Calculated properties

SCAN+rVV10 predicts that a substitutional Ni impurity at the Ag site (Ni_Ag) in lanthanum silver cadmium phosphide LaAgCdP2 in P3m1 (substitution level 1/9) has a net magnetic moment of the simulation cell (spin only) of 0.999 μB and a highest spin moment of any atom of 0.594 μB.
r2SCAN+rVV10 gives the (010) surface plane of Ti-Nb-Ni compound TiNbNi in Ima2 (9.1-Å-thick slab) a D(E) averaged from about 0.2 eV below to about 0.2 eV above EF of 1.145 states/eV per atom.
DFT (r2SCAN) gives the Sc-Pt-Ag compound ScPtAg in P4/nmm a cell length a of 3.506 Å, a lattice parameter c of 8.782 Å, a D_calc of 10.71 g/cc, a mean nearest-neighbor separation of 2.756 Å and a shortest interatomic distance d_min of 2.719 Å.
hybrid DFT (HSE06) gives the potassium titanium oxide K2Ti2O5 in C2/m a ΔEf of -2.8 eV atom⁻¹.
r2SCAN+SOC gives HgZn2S2Se in P3m1 a hole effective mass mh* harmonically averaged over directions of 0.272 m₀.
DFT (r2SCAN) predicts that a substitutional Ag impurity at the Zn site (Ag_Zn) in zinc indium selenide ZnIn2Se4 in I41/amd (substitution level 1/4) has a cell length a of 7.911 Å, a lattice parameter c of 11.27 Å, a ⟨dNN⟩ (dopant site, 4-fold coordination) of 2.602 Å and a per-atom volume change ΔV/V0 of 1.154 %.
hybrid DFT (HSE06) gives a substitutional Ti impurity at the Sc site (Ti_Sc) in Sc-Hf-Ir compound ScHfIr2 in P4/mmm (substitution level 1/8) a D(E) averaged from about 0.4 eV below to about 0.4 eV above EF of 0.392 states/eV per atom.
hybrid DFT (HSE06) gives a substitutional Cd impurity at the Fe site (Cd_Fe) in cubic perovskite FeBaO3 (substitution level 1/7) a D(E) averaged from about 0.4 eV below to about 0.4 eV above EF of 0.075 states/eV per atom, a spin polarisation near the Fermi level of 99.82 % and a net magnetic moment of the simulation cell (spin only) of 22 μB.
DFT (LDA) predicts that HfTa3C2 in C2/m (remark: doubtful: it includes the strain energy of another functional's geometry) has a ΔEf of -0.6 eV atom⁻¹.
vdW-DF-C09 gives SrAs2S4 in P1 a calculated maximum gap around the Fermi energy of 1.284 eV and a calculated gap between the highest occupied and lowest unoccupied levels of 1.284 eV.
mBEEF predicts that a substitutional Ti impurity at the Ag site (Ti_Ag) in L12 AgPt3 in Pm-3m (substitution level 1/8) (remark: doubtful: it includes the strain energy of another functional's geometry) has a substitution energy E_sub of -4.5 eV.
hybrid DFT (HSE06) gives a neutral Mg antisite on the Pd site (Mg_Pd) (site 1 of 4) in Mg-Pd-Cu compound MgPd9Cu2 in P4/mmm (48-atom supercell, elemental reference states) (remark: doubtful: it includes the strain energy of another functional's geometry) a ΔEf of -1.1 eV.